[r²SCAN+rVV10] ordered CuAlTe₁.₅S₀.₅ [C2, monoclinic], (001) surface plane: specific surface energy = 0.57 J m⁻²
[HSE06 hybrid DFT] NiH₆C₄O₆ [P2₁/c, monoclinic]: calculated band gap E_g = 5.76 eV
[HSE06 hybrid DFT] LiNbO2 [P63/mmc]: calculated band gap E_g = 2.40 eV
[AFQMC on cohesion (against r²SCAN)] SrMg₂Ga₂N₄ [Cm, monoclinic]: AFQMC correction to the cohesive energy = 0.00 eV per atom
[r2SCAN meta-GGA] Y₄Si₃ [I4̄3d, cubic]: net magnetic moment μ = 0.00 μ_B/atom
[DFT (PBEsol)] low-temperature Mn₄Al₁₁: modulus of rigidity = 91 GPa, elastic modulus (E) = 223 GPa
[r2SCAN meta-GGA] Ta₄NiGa [P4/nbm, tetragonal], (221) surface plane, ISPIN = 1: specific surface energy = 2.81 J m⁻²
[r2SCAN meta-GGA] ReRh₂Pt₂ [I4/mmm, tetragonal], (001) surface plane: vacuum work function = 5.73 eV